| Compound | Space group | System | Functional | Remark | Result | lab value |
|---|---|---|---|---|---|---|
| tetragonal ordered Ge0.75Si0.25 | P-4m2, no. 115 | Mg_i | a hydrogen-like model (on r2SCAN's band mass) | a hydrogen-like estimate | donor level below the CBM 0.01 eV; depth of the defect's deepest level from the nearer band edge 0.03 eV | - |
| monoclinic thorium triselenide (ThSe3) | P21/m, no. 11 | - | r2SCAN+rVV10 | - | density 6.70 g cm⁻³; signed distance to the hull of all other phases (positive above) 6 meV atom⁻¹; atomization energy per atom 5.18 eV/atom | density 6.69 g/cm³ (ZrSe3 type, directly measured, not X-ray) |
| trigonal Ge2As2Se5 | P-3m1, no. 164 | Sb_Se | a hydrogen-like model (on r2SCAN+rVV10's band mass) | a hydrogen-like estimate | depth of the defect's deepest level from the nearer band edge 0.00 eV; Sb acceptor level above the valence band maximum 0.00 eV | - |
| chalcopyrite magnesium silicon diphosphide | - | - | the study of doping limits (r2SCAN, against HSE06's band edges) | - | E_CBM − E_pin for n-type doping -0.44 eV; VBM-referenced Fermi energy at the hole-doping limit 0.29 eV; min(n-type doping limit below CBM, p-type doping limit above VBM) -0.44 eV | - |
| (0001) rhombohedral Ta-Ni compound TaNi surface | R-3m, no. 166 | - | DFT (r2SCAN) | - | specific surface energy 2.44 J/m^2 | - |
| triclinic Hg8Cd15ReSe16S8 | P1, no. 1 | - | DFT (r2SCAN) | - | formation energy per atom -0.50 eV/atom | - |
| tetragonal Hf3Se2 (hafnium selenide) | I4/mmm, no. 139 | (001) surface plane | rev-vdW-DF2 | - | workfunction 4.18 eV | - |
| tetragonal GaSiO3 | I41/a, no. 88 | - | hybrid DFT (HSE06) | - | computed Eg^dir 4.62 eV | - |
| rhombohedral Li3NdTe3 (lithium neodymium telluride) | R-3, no. 148 | - | r2SCAN+rVV10 | - | density 4.55 g cm⁻³; signed distance to the hull of all other phases (positive above) 26 meV atom⁻¹ | - |
| (101) tetragonal pentatungsten trisilicide surface | - | - | DFT (LDA) | - | specific surface energy 2.56 J/m^2 | - |
| Ni7PdSi8 | P-1 | (001) surface, no spin | DFT-PBEsol | - | specific surface energy 1.97 J/m^2 | - |
| tetragonal Hf-Co-Pt compound HfCoPt2 | P4/mmm, no. 123 | neutral V_Co, Co-rich | DFT (r2SCAN) | - | defect formation enthalpy ΔHf 1.03 eV | - |
| monoclinic La-Ru-Ga compound La3Ru2Ga2 | P21/m, no. 11 | - | DFT (r2SCAN) | - | bulk modulus K 71 GPa | - |
| monoclinic La5Sn2O12 (lanthanum tin oxide) | C2/m, no. 12 | - | DFT (r2SCAN) | - | formation energy per atom -3.03 eV/atom | - |
| monazite-type CaSeO4 | P21/c | - | DFT (r2SCAN) | - | shear modulus μ 34 GPa; Young's modulus of elasticity 87 GPa | - |
| (10-17) rhombohedral Sc4Te2Se surface | R-3m, no. 166 | - | DFT (r2SCAN) | - | workfunction 3.39 eV | - |
| triclinic Ga17O16(AsPO6)(AsO4)5 | P1, no. 1 | - | r2SCANh | - | computed band gap with SOC 2.45 eV; density 5.11 g cm⁻³; signed distance to the hull of all other phases (positive above) 95 meV atom⁻¹ | - |
| Nd4O4Se3 | Amm2 | - | r2SCAN+rVV10 | - | shear modulus μ 33 GPa; Young's modulus of elasticity 89 GPa | - |
| tetragonal Cs3In2I7 (cesium indium iodide) | I4/mmm, no. 139 | neutral V_I, I-rich | r2SCAN+rVV10 | - | defect formation enthalpy ΔHf 1.35 eV | - |
| Hg27NS26 | F-43m | - | HSEsol | - | cell volume per atom 24.6 Å^3/atom | - |
| rhombohedral Ca-Ir compound CaIr | R-3m, no. 166 | - | r2SCAN+rVV10 | - | cell volume per atom 28.6 Å^3/atom | - |
| BiZr15O32 | P1 | - | PBE0 | the magnetic order is undecided | maximum on-site magnetic moment 0.14 Bohr magnetons; net magnetization 0.02 T | - |
| tetragonal Ir3Ge (iridium germanide) | I4/mcm, no. 140 | - | DFT (r2SCAN) | - | density 18.89 g cm⁻³; signed distance to the hull of all other phases (positive above) 71 meV atom⁻¹; atomization energy per atom 6.41 eV/atom; DOS(EF) 0.58 per eV per atom | - |
| trigonal Ti3NbIn2N2 (titanium niobium indium nitride) | P3m1, no. 156 | - | DFT (r2SCAN) | the magnetic order is undecided | total magnetic moment per atom 0.02 μ_B/atom | - |